DFT results

1. β-Si3N4(0001) with 6.0 NH2 and 6.0 NH per nm², reaction N-H* + SnMe4 → N-SnMe3* + CH4 (first ligand exchange), 1.50 nm² cell: r2SCAN+rVV10 newly formed Sn–N bond distance in the final state 2.04 Å